r2SCAN gives Ti2V4Al3N3 (space group C2/c) a mean Bader basin volume (Ti) of 9.7 Å³, a mean Bader basin volume (V) of 10.9 Å³, a mean Bader basin volume (Al) of 17.3 Å³ and a mean Bader basin volume (N) of 10.0 Å³.
r2SCAN predicts that Ca3Pt3Ga (space group Cmcm) has a mean Bader basin volume (Ca) of 14.1 Å³, a mean Bader basin volume (Pt) of 30.7 Å³ and a mean Bader basin volume (Ga) of 19.0 Å³.
r2SCAN predicts that Ba2Au4Ge3Sb (space group P-4m2) has a mean Bader basin volume (Ba) of 25.5 Å³, a mean Bader basin volume (Au) of 25.5 Å³, a mean Bader basin volume (Ge) of 19.9 Å³ and a mean Bader basin volume (Sb) of 25.3 Å³.
r2SCAN+rVV10 gives OsBrCl3 (space group P21/c) a mean Bader basin volume (Os) of 14.3 Å³, a mean Bader basin volume (Br) of 34.0 Å³ and a mean Bader basin volume (Cl) of 25.6 Å³.